HfPdAu in I4mm, on the lattice of HfPdCu by PET-OMat-S (machine-learned potential) => Hill-averaged shear modulus GH 71.61 GPa, Hill-averaged Young's modulus 196.2 GPa, C11 282.1 GPa, C12 255.0 GPa, C13 187.3 GPa, C33 456.2 GPa
trigonal Ni2PtRu3 in P3m1 by SevenNet-l3i5 (machine-learned potential) => Hill-averaged shear modulus GH 72.00 GPa, Hill-averaged Young's modulus 196.6 GPa, C11 381.0 GPa, C12 238.6 GPa, C13 154.2 GPa, C33 350.8 GPa
tetragonal Ti2Sc2PSb in I4mm by SevenNet-l3i5 (machine-learned potential) => Hill-averaged shear modulus GH 41.31 GPa, Hill-averaged Young's modulus 107.1 GPa, C11 130.7 GPa, C12 75.51 GPa, C13 55.70 GPa, C33 153.6 GPa
cubic SnPtSr in P2_13 by MACE-MPA-0 (machine-learned potential) => Hill-averaged shear modulus GH 11.81 GPa, Hill-averaged Young's modulus 32.79 GPa, C11 63.90 GPa, C12 41.24 GPa, C44 12.14 GPa, Poisson's ratio νH in the Hill approximation 0.388
trigonal Nb2LiNaS4 in P-3m1 by PET-OMAD-S (machine-learned potential) => Hill-averaged shear modulus GH 49.89 GPa, Hill-averaged Young's modulus 123.6 GPa, C11 166.1 GPa, C12 59.54 GPa, C13 34.76 GPa, C33 129.2 GPa
TaSTe in F-43m, on the lattice of HfSTe by PET-OMat-S (machine-learned potential) => Hill-averaged shear modulus GH 9.91 GPa, Hill-averaged Young's modulus 26.29 GPa, C11 40.06 GPa, C12 17.90 GPa, C44 9.20 GPa, Poisson's ratio νH in the Hill approximation 0.327
monoclinic C4H14I2CoN2O6 in P2_1/c by DFT (PBEsol) => Hill-averaged shear modulus GH 6.23 GPa, Hill-averaged Young's modulus 15.74 GPa, max. atomic spin moment ms 2.501 μB, Poisson's ratio νH in the Hill approximation 0.262, isotropic aggregate VP 2.846 km s⁻¹, aggregate shear-wave velocity VS 1.615 km s⁻¹
monoclinic CuPtCa3 in P2_1/m by PET-OMAD-S (machine-learned potential) => Hill-averaged shear modulus GH 18.80 GPa, Hill-averaged Young's modulus 48.86 GPa, Poisson's ratio νH in the Hill approximation 0.300, isotropic aggregate VP 3.575 km s⁻¹, aggregate shear-wave velocity VS 1.911 km s⁻¹, Debye temperature from elastic wave velocities 219.0 K
cubic LiRu2Nb in Fm-3m by PET-OMat-S (machine-learned potential) => Hill-averaged shear modulus GH 56.45 GPa, Hill-averaged Young's modulus 153.4 GPa, C11 247.2 GPa, C12 148.5 GPa, C44 61.76 GPa, Poisson's ratio νH in the Hill approximation 0.359
monoclinic PdNi2Co4Fe in Pm by SevenNet-0 (machine-learned potential) => Hill-averaged shear modulus GH 67.74 GPa, Hill-averaged Young's modulus 180.4 GPa, Poisson's ratio νH in the Hill approximation 0.332, isotropic aggregate VP 5.371 km s⁻¹, aggregate shear-wave velocity VS 2.696 km s⁻¹, Debye temperature from elastic wave velocities 399.1 K
orthorhombic Sn2Os in Fmmm by SevenNet-0 (machine-learned potential) => Hill-averaged shear modulus GH 21.38 GPa, Hill-averaged Young's modulus 60.38 GPa, C11 156.3 GPa, C12 97.42 GPa, C13 92.24 GPa, C33 153.0 GPa
rhombohedral KSbTe2 in R3m, on the lattice of RbSbTe2 by PET-OMat-S (machine-learned potential) => Hill-averaged shear modulus GH 10.81 GPa, Hill-averaged Young's modulus 27.48 GPa, C11 37.98 GPa, C12 12.58 GPa, C13 11.38 GPa, C33 33.98 GPa